crystal & space group & theory & result \\
\hline
Na4MnSn3S8 & R-3m & DFT (r2SCAN) & n(Mn 3d) per atom summed over filled states 5.3; occupied Mn 3d band center relative to the Fermi level -3.26 eV; n(Sn 5s) per atom summed over filled states 1.4; occupied Sn 5s band center relative to the Fermi level -7.58 eV; n(Sn 5p) per atom summed over filled states 1.9; n(S 3p) per atom summed over filled states 4.9 \\
La5YCu6 & Immm & DFT (r2SCAN) & n(La 5d) per atom summed over filled states 2.4; occupied La 5d band center relative to the Fermi level -1.89 eV; n(La 4f) per atom summed over filled states 0.2; occupied La 4f band center relative to the Fermi level -1.44 eV; n(Y 4d) per atom summed over filled states 2.1; occupied Y 4d band center relative to the Fermi level -1.93 eV \\
Rb2YBiTe4 & P2/m & r2SCAN+rVV10 & n(Rb 4p) per atom summed over filled states 6.0; mean energy of the filled rubidium 4p states measured from the valence band edge -10.91 eV; n(Y 4d) per atom summed over filled states 1.8; n(Bi 6s) per atom summed over filled states 2.0; mean energy of the filled bismuth 6s states measured from the valence band edge -10.16 eV; n(Bi 6p) per atom summed over filled states 2.5 \\
Ac3Nb2N5S2 & I4/mmm & DFT (r2SCAN) & n(Ac 6d) per atom summed over filled states 1.3; mean energy of the filled actinium 6d states measured from the valence band edge -3.07 eV; n(Ac 5f) per atom summed over filled states 0.4; mean energy of the filled actinium 5f states measured from the valence band edge -2.44 eV; n(Nb 4d) per atom summed over filled states 2.8; mean energy of the filled niobium 4d states measured from the valence band edge -3.89 eV \\
ordered YPd2Ga0.5Al1.5 & P-4m2 & DFT (r2SCAN) & n(Ga 4p) per atom summed over filled states 2.3; occupied Ga 4p band center relative to the Fermi level -3.03 eV; n(Al 3p) per atom summed over filled states 2.2; occupied Al 3p band center relative to the Fermi level -2.86 eV \\
C10H16ClN & P2_1 & r2SCAN+rVV10 & n(Cl 3p) per atom summed over filled states 5.7; mean energy of the filled chlorine 3p states measured from the valence band edge -0.61 eV \\
Sr3In3Sn2 & Cmcm & DFT (r2SCAN) & n(In 5s) per atom summed over filled states 1.4; occupied In 5s band center relative to the Fermi level -5.58 eV; n(In 5p) per atom summed over filled states 2.5; occupied In 5p band center relative to the Fermi level -2.45 eV; n(Sn 5s) per atom summed over filled states 1.4; occupied Sn 5s band center relative to the Fermi level -7.62 eV \\
Al(C4O4)(OH)·3H2O & P-1 & r2SCAN+rVV10 & n(O 2p) per atom summed over filled states 4.9; mean energy of the filled oxygen 2p states measured from the valence band edge -4.64 eV \\
Ni8Ir2Ga & C2/m & DFT (r2SCAN) & n(Ni 3d) per atom summed over filled states 8.8; occupied Ni 3d band center relative to the Fermi level -2.17 eV; n(Ir 5d) per atom summed over filled states 8.0; occupied Ir 5d band center relative to the Fermi level -3.75 eV; n(Ga 4s) per atom summed over filled states 1.3; occupied Ga 4s band center relative to the Fermi level -7.79 eV \\
RhIr3 & I4/mmm & DFT (r2SCAN) & n(Rh 4d) per atom summed over filled states 8.1; occupied Rh 4d band center relative to the Fermi level -3.49 eV; n(Ir 5d) per atom summed over filled states 7.8; occupied Ir 5d band center relative to the Fermi level -3.87 eV \\
Cu3SbS2 & C2/m & DFT (r2SCAN) & n(S 3p) per atom summed over filled states 4.9; occupied S 3p band center relative to the Fermi level -3.94 eV \\
Ag3Zn7Ga & P3m1 & DFT (r2SCAN) & n(Ag 4d) per atom summed over filled states 9.8; occupied Ag 4d band center relative to the Fermi level -5.33 eV; n(Zn 3d) per atom summed over filled states 10; occupied Zn 3d band center relative to the Fermi level -7.88 eV; n(Ga 4s) per atom summed over filled states 1.6; occupied Ga 4s band center relative to the Fermi level -6.91 eV \\